With evGW@r2SCAN, we obtain for TiSn3S7Se (R3m) (-2% [0001] uniaxial strain) a computed VBM–CBM gap of 1.52 eV. With DFT-r2SCAN, we obtain for Ca3Ag2AsP3 (Cm) a V/N of 21.7 A^3/atom. Calculations on Ga3Al5N7Sb (P3m1) with vdW-DF2 yield a DOS within ~0.4 eV of E_F of 0.081 states/eV per atom. Calculations on ScGaNb2O8 (P-1) (+1.5% (010) biaxial strain) with r2SCAN0 yield a computed VBM–CBM gap of 5.83 eV. Calculations on ordered Sr0.5Ca0.5Pt2Sb2 (P4mm) with DFT-r2SCAN yield a V/N of 23.1 A^3/atom. With DFT-PBEsol, we obtain for NiNbGe2 (P4/nmm) (↑↓↑↓ spin stacking of (001) planes) a DOS within ~0.4 eV of E_F of 0.599 states/eV per atom, a largest single-site spin moment (m_max) of 0.258 μB and a ΔE relative to the ferromagnetic (FM) start of -4.33 meV per Ni atom. Calculations on PdRuF6 (P-3) with SevenNet-0 (machine-learned potential) yield a B_0 of 21 GPa. With rev-vdW-DF2, we obtain for ZrTaSiGe (Pmmm) a computed VBM–CBM gap of 0.00 eV. Calculations on Mn6Ga2C (Fm-3m) with PET-OMat-S (machine-learned potential) yield a C44 of 103.3 GPa, a Poisson's ratio (Hill) of 0.204, a longitudinal sound speed in the polycrystalline material of 4.899 km/s, an isotropic aggregate V_S of 2.987 km/s and a Debye temperature from elastic wave velocities of 436.2 K. Calculations on ScInSeTe2 (R-3m) (R-3m configuration, 33% heteroatomic pairs) with rev-vdW-DF2 yield a formation enthalpy of -0.79 eV/atom. Calculations on K2CaMnV2O8 (P-3m1) with N12 yield a largest single-site spin moment (m_max) of 4.366 μB. Calculations on MgHfPtZn (F-43m) with r2SCAN+SOC yield a computed VBM–CBM gap of 0.00 eV. Calculations on Pd3Hg4 (Immm) with DFT-PBEsol yield a DOS within ~0.2 eV of E_F of 0.317 states/eV per atom. With DFT (LDA), we obtain for AsSF (P2_1) an electron effective mass of 0.47 mₑ. Calculations on Ca2MnS3 (P-3m1) (same cell size and shape as Ca2MgS3) with r2SCAN+SOC yield a net magnetization of 0.83 Bohr magnetons per atom. Calculations on Pd5Ag2Te (I4mm) (-2.4% [001] uniaxial strain) with HISS yield a computed VBM–CBM gap of 0.00 eV. With AM05, we obtain for ordered Cd0.4Hg0.4Zn0.2Te (I-4m2) (remark: doubtful: the gap is so narrow that the bands may be inverted) an electron effective mass of 0.02 mₑ. With DFT-PBEsol, we obtain for Hf3Zr2TiAu6 (Cmm2) a computed VBM–CBM gap of 0.00 eV. Calculations on CoNi2Cu3Al6 (Pm) (+1.5% (001) biaxial strain) with DFT-HSE06 yield a net magnetization of 0.09 Bohr magnetons per atom. Calculations on In3NAs2 (Imm2) with DFT (LDA) yield a V/N of 22.9 A^3/atom. With optB88-vdW, we obtain for BaTeF6 (C2/m) (remark: doubtful: it includes the strain energy of another functional's geometry) a formation enthalpy of -2.78 eV/atom. Calculations on BiNS2F6 (Cmmm) (under +0.75% shear between [100] and [010]) with r2SCAN+D3(BJ) (remark: doubtful) yield an electron effective mass of 1.98 mₑ. With WC, we obtain for FeCuBi2O6 (R3) (remark: not the ground state) a net magnetization of 0.29 Bohr magnetons per atom. With DFT-r2SCAN, we obtain for rhombohedral tetraaluminium tricarbide (R-3m) (under +3.38% shear between [0001] and [11-20]) a harmonic average of the effective mass of holes over crystal directions of 0.738 mₑ, a strain energy per atom of 4.738 meV per atom and a shearing stress of 3.939 GPa.